Simulation summary

Co1 P1 W1 (Pnma) was studied in r²SCAN, where its density of states within about 0.4 eV of the Fermi energy equals 0.552 states/eV per atom.

1H-CaAlSi (P$\bar{6}$m2) (+1.5% (0001) biaxial strain, out-of-plane dimension fixed) was studied in r²SCAN, where its density of states within about 0.2 eV of the Fermi energy equals 0.321 states/eV per atom, its mean magnitude of the group velocity on the Fermi surface equals 6.916 10⁵ m/s, its strain energy E$_{s}$ equals 6.239 meV atom⁻¹ and its mean in-plane stress σ$_{∥}$ (positive = tensile) equals 3.044 GPa.

Within PBEsol, TlBr (F-43m) is found to have a m$_{e}$* of 0.67 m_0. Measurements on TlBr (phase not stated) find an electron mass of 0.525 m_e (polaron mass, at 5 K or lower, cyclotron resonance).

ordered Ba$_{0.5}$Sr$_{0.5}$ZrO$_{3}$ (Fm$\bar{3}$m) was studied in PBEsol, where its average volume per atom equals 14.3 Å^3/atom.

ordered W$_{0.5}$Mo$_{0.5}$S$_{3}$ (Amm2) ((001) plane strained biaxially by +4.5%) was studied in LDA, where its calculated VBM–CBM gap equals 0.00 eV.

C1 Si5 Sn6 (P3m1) was studied in LDA, where its formation enthalpy equals 0.50 eV per atom.

Within PET-OMat-S (machine-learned potential), Al2 Ga1 N2 Sb1 (P3m1) is found to have a formation enthalpy of -0.44 eV per atom.

Nb1 Se5 Ta1 (Pmm2) was studied in PBE (remark: doubtful: it relaxed to a cell whose proportions differ from the given one's by over 8%), where its m$_{e}$* equals 0.67 m_0.

Al1 Ga2 O6 Sc1 (Cm) was studied in HSE06, where its calculated VBM–CBM gap equals 5.13 eV.

Al1 As3 Ga2 (Cm) was studied in PBE (remark: doubtful: it includes the strain energy of another functional's geometry), where its energy relative to the ordered Imm2 structure equals -0.588 meV atom⁻¹.

Co1 Ni3 Si4 (R3) was studied in PBEsol, where its formation enthalpy equals -0.53 eV per atom.

A sheet of SnPt2S6 was studied in HSE06@PBE, where its calculated smallest direct gap equals 2.842 eV.